Relaxed structures from a DFT study of Se on P's site at the In core of the 30° Shockley partial in InP (F-43m)

They can include metastable forms and reference structures, such as a clean host or a free molecule. Learned potentials proposed many of the starting structures, and made any amorphous part.

The defect in the dipole's cell (In288P287Se, charge -1), relaxed in r2SCAN:
576
Lattice="22.3452 -20.4671 0.9988 21.172 20.4671 -0.9253 0 0 16.707" pbc="T T T"
P 13.004 9.792 -0.407
P 27.511 9.778 -0.255
In 15.432 10.629 -0.275
In 29.902 10.649 -0.339
P 17.893 6.387 -0.228
P 25.137 6.374 -0.195
In 20.309 7.226 -0.192
In 27.537 7.226 -0.249
P 20.283 9.781 -0.206
In 22.694 10.629 -0.201
P 15.466 13.192 -0.248
P 22.698 13.184 -0.161
In 17.89 14.039 -0.171
In 25.103 14.037 -0.196
In 25.209 3.82 -0.136
P 17.967 16.598 -0.075
P 25.131 16.591 -0.11
In 20.391 17.467 -0.053
In 15.856 0.441 0.035
In 22.935 0.413 0.023
P 13.519 -0.48 0.141
In 27.994 -2.985 0.235
In 13.548 -3.032 0.295
P 30.528 -7.225 0.39
P 32.975 -3.739 0.369
In 11.176 -6.562 0.486
In 32.948 -6.323 0.484
P 11.225 -4.049 0.497
P 8.737 -7.28 0.622
In 6.347 -3.003 0.743
In 35.415 -2.934 0.853
P 6.393 -0.442 0.877
In 4.061 0.47 0.997
P 42.963 -0.441 1.102
In 40.571 0.42 1.169
P 4.404 3.005 1.246
P 35.618 -0.397 1.285
In 6.859 3.833 1.307
P 6.921 6.391 1.419
In 35.934 3.904 1.527
P 9.973 -0.637 1.643
P 35.974 6.447 1.566
In 9.361 7.208 1.617
P 11.89 2.923 1.718
P 33.537 3.114 1.705
In 31.13 7.309 1.725
P 31.129 9.846 1.735
In 11.794 10.673 1.664
In 14.3 3.824 1.845
P 14.242 6.383 1.762
P 28.756 6.389 1.83
P 16.652 9.786 1.824
In 26.307 10.63 1.842
In 28.801 3.831 1.906
P 21.522 6.376 1.904
In 16.666 7.227 1.851
In 23.93 7.224 1.895
P 23.902 9.78 1.884
In 19.071 10.631 1.881
P 19.092 13.19 1.92
P 26.305 13.184 1.878
In 21.506 14.043 1.938
P 31.261 -0.459 1.986
P 19.183 2.975 1.954
P 26.414 2.966 1.959
In 21.592 3.821 1.969
P 21.568 16.601 2.032
In 23.979 17.469 2.004
P 24.172 -0.443 2.108
In 12.244 0.413 2.146
In 19.344 0.426 2.134
In 26.569 0.412 2.073
P 16.946 -0.428 2.185
P 19.531 -17.486 2.302
In 21.94 -16.618 2.25
P 22.006 -14.061 2.335
In 24.424 -13.21 2.34
In 21.996 -6.392 2.339
P 21.927 -3.838 2.262
In 17.102 -2.979 2.299
In 24.339 -2.995 2.27
In 33.506 0.64 2.344
In 17.211 -13.185 2.4
P 24.445 -10.65 2.371
P 17.204 -10.635 2.427
In 19.614 -9.79 2.376
In 26.867 -9.807 2.415
P 19.584 -7.236 2.357
P 26.855 -7.247 2.384
In 14.754 -6.401 2.448
P 14.709 -3.848 2.408
P 29.228 -3.839 2.356
In 31.649 -2.963 2.396
In 29.278 -6.398 2.459
In 9.963 -3.099 2.483
P 31.726 -10.682 2.559
In 12.376 -9.811 2.57
P 12.358 -7.265 2.61
P 34.162 -7.216 2.599
In 7.531 -6.432 2.719
In 36.597 -6.402 2.828
P 7.56 -3.884 2.781
In 7.825 0.431 2.809
P 36.66 -3.84 2.921
In 39.107 -3.013 3.019
P 2.974 -0.439 3.104
P 39.371 -0.461 3.238
In 0.587 0.435 3.163
In 36.983 0.371 3.352
P 8.133 2.931 3.378
P 37.1 2.958 3.569
In 10.591 3.725 3.748
P 10.583 6.311 3.726
In 34.772 7.278 3.671
In 32.374 3.985 3.816
P 32.345 6.513 3.798
In 12.999 7.213 3.833
P 13.005 9.788 3.771
In 29.919 10.666 3.837
In 27.547 7.242 3.921
P 27.522 9.795 3.921
In 15.429 10.635 3.902
P 15.456 13.2 3.929
P 15.525 2.971 3.971
P 30.033 2.966 3.964
In 17.95 3.817 4.027
In 25.208 3.824 4.041
P 17.886 6.374 3.951
P 25.148 6.379 3.979
In 20.303 7.221 3.987
P 20.285 9.78 3.97
In 22.697 10.633 3.976
P 22.715 13.192 4.014
In 17.881 14.039 4.011
In 25.123 14.052 3.981
In 30.114 0.384 4.111
P 22.811 2.969 4.065
P 17.946 16.598 4.114
P 25.191 16.613 4.064
In 20.366 17.462 4.128
P 27.727 -0.453 4.197
P 20.58 -0.438 4.208
In 15.657 0.426 4.235
In 22.972 0.418 4.189
P 23.13 -17.474 4.336
In 25.552 -16.611 4.341
In 20.718 -2.989 4.346
In 18.321 -16.626 4.397
P 25.628 -14.054 4.433
In 20.801 -13.206 4.429
P 23.207 -7.243 4.435
In 18.379 -6.393 4.449
P 18.318 -3.84 4.38
P 25.561 -3.847 4.377
In 27.979 -2.998 4.419
P 13.22 -0.436 4.369
P 18.391 -14.065 4.474
In 28.056 -13.208 4.499
P 20.813 -10.648 4.462
P 28.091 -10.645 4.515
In 16.005 -9.795 4.527
In 23.229 -9.8 4.456
P 15.976 -7.246 4.519
In 25.627 -6.403 4.461
P 32.99 -3.729 4.542
In 13.477 -2.983 4.475
P 13.603 -10.65 4.624
In 30.519 -9.796 4.628
P 30.532 -7.22 4.566
In 11.113 -6.353 4.672
In 32.952 -6.315 4.658
P 11.059 -3.766 4.692
P 8.732 -7.252 4.8
In 6.434 -2.997 4.912
In 35.456 -2.976 5.021
P 6.737 -0.44 5.002
In 4.295 0.429 5.138
In 33.593 0.648 5.14
P 42.883 -0.444 5.292
In 40.496 0.426 5.37
P 4.443 2.984 5.412
P 35.839 -0.472 5.483
In 6.884 3.817 5.463
P 6.933 6.381 5.583
In 35.957 3.9 5.672
P 35.981 6.446 5.739
In 9.365 7.207 5.784
In 11.794 10.673 5.838
P 11.84 2.885 5.925
P 33.571 3.101 5.863
P 14.229 6.36 5.944
In 31.133 7.303 5.901
P 31.128 9.843 5.914
In 14.27 3.794 6.035
In 28.806 3.834 6.029
P 28.755 6.392 6.001
In 16.654 7.215 6.026
P 16.648 9.778 5.996
In 26.306 10.623 6.019
P 19.188 2.974 6.128
P 26.415 2.97 6.131
In 21.597 3.821 6.145
P 21.525 6.375 6.079
In 23.933 7.222 6.068
P 23.901 9.777 6.061
In 19.069 10.625 6.055
P 19.095 13.184 6.091
P 26.298 13.176 6.061
In 21.509 14.043 6.108
P 31.467 -0.382 6.182
P 21.576 16.602 6.194
In 23.985 17.478 6.161
P 16.966 -0.437 6.282
P 24.145 -0.447 6.302
In 19.359 0.425 6.269
In 26.532 0.415 6.27
In 21.925 -16.614 6.428
P 21.924 -3.839 6.449
P 19.513 -17.482 6.473
P 22.002 -14.057 6.512
In 24.418 -13.198 6.518
P 24.446 -10.64 6.547
P 19.582 -7.236 6.542
In 21.995 -6.394 6.52
P 14.709 -3.856 6.535
P 29.257 -3.815 6.528
In 17.1 -2.987 6.455
In 24.335 -2.997 6.451
In 17.212 -13.184 6.573
P 17.206 -10.633 6.611
In 19.615 -9.79 6.556
In 26.87 -9.797 6.595
P 26.866 -7.235 6.56
In 14.759 -6.408 6.605
In 29.29 -6.379 6.635
In 31.679 -2.912 6.567
In 12.096 0.4 6.564
P 31.727 -10.683 6.734
In 12.373 -9.817 6.703
P 12.359 -7.272 6.699
P 34.16 -7.217 6.775
In 7.525 -6.447 6.91
In 9.926 -3.094 6.919
In 36.594 -6.406 7.016
P 7.528 -3.903 7.002
P 36.648 -3.846 7.127
In 39.088 -3 7.207
P 3.006 -0.427 7.192
In 7.681 0.449 7.234
In 0.612 0.436 7.278
P 39.313 -0.444 7.461
In 36.926 0.451 7.597
P 8.088 2.968 7.58
P 9.93 -0.627 7.749
P 37.105 3.007 7.753
In 34.761 7.292 7.831
In 10.561 3.745 7.941
In 32.352 3.914 7.932
P 10.573 6.326 7.906
P 13.004 9.792 7.947
P 32.353 6.463 7.962
In 12.994 7.217 8.009
In 29.905 10.646 8.014
P 15.555 2.974 8.144
P 29.996 3.001 8.128
P 17.893 6.387 8.126
In 27.543 7.222 8.097
P 20.283 9.782 8.147
P 27.512 9.776 8.099
In 15.432 10.629 8.078
P 15.466 13.192 8.104
In 30.165 0.451 8.203
P 22.81 2.966 8.244
In 17.965 3.834 8.199
In 25.212 3.82 8.216
P 25.141 6.374 8.159
In 20.309 7.226 8.161
In 22.694 10.629 8.152
P 22.698 13.185 8.193
In 17.891 14.038 8.182
In 25.103 14.037 8.158
P 25.131 16.591 8.243
P 27.779 -0.437 8.341
P 17.969 16.597 8.275
In 20.392 17.467 8.299
P 20.533 -0.433 8.393
In 15.856 0.441 8.389
In 22.935 0.413 8.376
P 23.137 -17.475 8.5
In 25.561 -16.613 8.499
In 20.7 -2.985 8.523
P 13.519 -0.48 8.495
In 18.338 -16.615 8.578
P 25.632 -14.056 8.599
In 20.806 -13.202 8.608
P 20.82 -10.645 8.639
In 23.235 -9.796 8.635
P 23.216 -7.239 8.611
In 18.364 -6.387 8.627
In 25.635 -6.396 8.636
P 18.294 -3.833 8.559
P 25.574 -3.838 8.551
In 13.547 -3.032 8.648
In 27.993 -2.984 8.586
P 18.397 -14.057 8.65
In 28.062 -13.221 8.666
P 28.091 -10.654 8.689
In 15.988 -9.79 8.702
P 15.956 -7.237 8.699
P 30.528 -7.225 8.743
P 32.974 -3.742 8.718
P 13.576 -10.624 8.798
In 30.518 -9.801 8.803
In 11.176 -6.562 8.84
In 32.948 -6.325 8.836
P 11.225 -4.049 8.851
P 8.738 -7.283 8.977
In 6.347 -3.003 9.096
In 35.413 -2.941 9.2
P 6.393 -0.441 9.231
In 4.061 0.471 9.35
P 42.966 -0.441 9.455
In 40.575 0.422 9.516
P 35.628 -0.4 9.63
P 4.404 3.005 9.599
In 6.86 3.834 9.661
P 6.921 6.392 9.773
In 35.945 3.906 9.853
P 35.975 6.447 9.902
P 9.973 -0.636 9.997
P 33.537 3.128 10.018
In 9.361 7.208 9.97
In 11.794 10.673 10.018
P 11.89 2.923 10.072
P 14.242 6.383 10.116
In 31.138 7.298 10.05
P 31.131 9.837 10.088
In 14.3 3.824 10.198
In 28.809 3.829 10.231
P 28.761 6.388 10.183
In 16.665 7.227 10.204
In 23.929 7.225 10.245
P 16.652 9.786 10.177
P 23.902 9.78 10.237
In 19.071 10.631 10.234
In 26.307 10.63 10.192
P 26.304 13.184 10.231
P 31.256 -0.459 10.325
P 19.183 2.975 10.308
P 26.421 2.967 10.311
In 21.592 3.822 10.321
P 21.522 6.376 10.257
P 19.091 13.19 10.274
In 21.505 14.044 10.291
In 26.569 0.412 10.421
P 21.568 16.602 10.385
In 23.978 17.469 10.358
P 16.946 -0.428 10.539
P 24.171 -0.443 10.462
In 12.244 0.413 10.499
In 19.344 0.426 10.487
P 19.534 -17.485 10.646
In 21.943 -16.617 10.602
P 21.927 -3.837 10.616
In 24.339 -2.994 10.623
In 33.5 0.658 10.604
P 22.007 -14.06 10.688
In 17.212 -13.184 10.746
In 24.425 -13.209 10.694
P 24.446 -10.65 10.724
In 19.615 -9.79 10.727
P 19.584 -7.236 10.71
P 26.856 -7.246 10.737
In 21.996 -6.392 10.692
P 29.23 -3.837 10.709
In 17.101 -2.98 10.652
In 31.652 -2.965 10.744
P 17.204 -10.635 10.778
In 26.868 -9.806 10.769
In 14.754 -6.402 10.8
In 29.279 -6.397 10.812
P 14.709 -3.849 10.762
In 9.963 -3.098 10.837
P 31.726 -10.681 10.913
In 12.376 -9.812 10.917
P 12.358 -7.266 10.964
P 34.163 -7.215 10.952
In 7.531 -6.432 11.072
P 7.559 -3.884 11.134
In 36.598 -6.404 11.18
In 7.825 0.431 11.163
P 36.662 -3.84 11.27
In 39.112 -3.017 11.37
P 2.974 -0.438 11.458
In 0.588 0.436 11.516
P 39.38 -0.464 11.588
In 36.993 0.354 11.699
P 8.132 2.931 11.732
P 37.107 2.948 11.899
In 32.296 4.022 12.032
In 34.784 7.28 12.001
In 10.591 3.725 12.102
P 10.583 6.311 12.08
P 13.005 9.789 12.125
P 32.35 6.528 12.155
In 12.999 7.213 12.187
In 29.918 10.666 12.185
P 15.524 2.97 12.324
P 30.018 2.955 12.321
P 17.885 6.374 12.305
P 25.146 6.38 12.332
In 20.302 7.222 12.34
In 27.543 7.244 12.266
P 20.285 9.78 12.323
P 27.521 9.796 12.273
In 15.429 10.635 12.256
In 22.696 10.633 12.329
P 15.455 13.201 12.282
In 25.122 14.053 12.334
P 22.811 2.969 12.417
In 17.949 3.817 12.381
In 25.207 3.825 12.39
P 22.714 13.192 12.368
In 17.881 14.038 12.365
P 25.191 16.613 12.417
P 27.726 -0.453 12.549
In 22.972 0.418 12.542
In 30.115 0.368 12.46
P 17.946 16.598 12.468
In 20.367 17.462 12.482
P 20.581 -0.438 12.562
In 15.657 0.425 12.589
P 23.129 -17.474 12.69
In 18.338 -16.625 12.742
In 25.552 -16.611 12.695
P 18.317 -3.841 12.733
P 25.561 -3.846 12.73
In 20.718 -2.99 12.699
P 13.22 -0.436 12.723
P 18.39 -14.064 12.824
P 25.629 -14.053 12.787
In 20.803 -13.206 12.782
P 20.813 -10.647 12.814
In 23.23 -9.799 12.809
P 23.208 -7.242 12.788
In 18.379 -6.393 12.802
In 25.628 -6.403 12.815
In 13.477 -2.984 12.828
In 27.98 -2.999 12.773
In 28.056 -13.208 12.853
P 28.091 -10.644 12.869
In 16.005 -9.795 12.877
P 15.976 -7.247 12.872
P 30.533 -7.218 12.92
P 32.991 -3.724 12.897
P 13.602 -10.651 12.975
In 30.52 -9.794 12.982
In 11.113 -6.354 13.025
In 32.953 -6.315 13.012
P 11.059 -3.767 13.045
P 8.731 -7.253 13.152
In 6.434 -2.997 13.265
In 35.464 -2.99 13.376
P 6.737 -0.439 13.356
In 33.587 0.526 13.393
In 4.295 0.429 13.493
P 42.883 -0.444 13.646
In 40.496 0.426 13.725
P 35.859 -0.478 13.838
P 4.443 2.984 13.766
In 6.884 3.818 13.817
P 6.933 6.381 13.936
In 36.106 3.943 14.016
P 35.975 6.465 14.092
In 9.365 7.208 14.138
Se 33.563 3.131 14.236
In 11.794 10.673 14.192
P 11.84 2.885 14.278
P 14.229 6.36 14.298
In 31.115 7.312 14.251
P 31.126 9.847 14.265
In 14.27 3.794 14.389
In 28.792 3.848 14.381
P 21.524 6.375 14.432
P 28.744 6.399 14.353
In 16.654 7.216 14.38
In 23.931 7.223 14.42
P 16.648 9.778 14.35
P 23.9 9.777 14.413
In 19.069 10.625 14.409
In 26.304 10.624 14.371
P 19.095 13.184 14.446
P 26.298 13.176 14.414
P 31.469 -0.372 14.543
P 19.188 2.974 14.481
P 26.41 2.969 14.482
In 21.596 3.821 14.497
In 21.508 14.043 14.462
P 21.575 16.602 14.549
In 23.985 17.478 14.515
P 16.966 -0.437 14.635
In 19.359 0.425 14.622
In 26.534 0.414 14.625
P 24.147 -0.446 14.655
P 19.511 -17.481 14.828
In 21.925 -16.614 14.783
P 21.924 -3.84 14.802
In 17.1 -2.987 14.808
In 24.335 -2.997 14.805
P 22 -14.057 14.865
In 17.224 -13.178 14.927
In 24.418 -13.198 14.872
P 24.446 -10.64 14.9
In 19.616 -9.79 14.909
In 26.871 -9.796 14.949
P 19.582 -7.237 14.896
P 26.867 -7.233 14.914
In 21.994 -6.394 14.874
P 14.709 -3.857 14.889
P 29.26 -3.81 14.883
In 31.683 -2.911 14.927
In 12.097 0.4 14.918
P 17.204 -10.631 14.964
In 14.759 -6.409 14.958
In 29.292 -6.377 14.989
P 31.727 -10.682 15.087
In 12.374 -9.818 15.056
P 12.359 -7.274 15.052
P 34.159 -7.216 15.129
In 7.525 -6.447 15.262
In 9.926 -3.094 15.272
In 36.594 -6.408 15.372
P 7.528 -3.903 15.355
P 36.649 -3.847 15.486
P 3.005 -0.427 15.546
In 39.089 -3.001 15.563
In 0.611 0.436 15.633
In 7.681 0.45 15.587
P 39.311 -0.444 15.815
P 8.088 2.968 15.933
In 36.923 0.44 15.97
P 9.93 -0.627 16.102
P 37.102 3.001 16.126
In 34.773 7.296 16.209
In 10.561 3.745 16.295
P 10.573 6.326 16.259
P 32.348 6.502 16.317
In 12.994 7.217 16.363
P 15.555 2.974 16.497
P 29.959 2.993 16.484
In 32.265 3.987 16.46
In 30.171 0.442 16.583
P 22.808 2.966 16.597
In 17.965 3.834 16.552
P 20.533 -0.434 16.746
P 27.78 -0.436 16.696
P 23.135 -17.475 16.854
In 18.345 -16.617 16.941
In 25.56 -16.613 16.853
P 18.294 -3.833 16.912
P 25.575 -3.838 16.905
In 20.7 -2.985 16.877
P 18.394 -14.058 17.007
P 25.631 -14.056 16.952
In 20.806 -13.203 16.963
In 28.062 -13.221 17.02
P 28.091 -10.654 17.043
P 20.819 -10.646 16.993
In 23.235 -9.797 16.988
P 23.216 -7.24 16.965
In 18.365 -6.387 16.981
In 25.635 -6.396 16.99
In 15.989 -9.788 17.059
P 15.956 -7.236 17.053
P 13.576 -10.622 17.153
In 30.518 -9.801 17.157
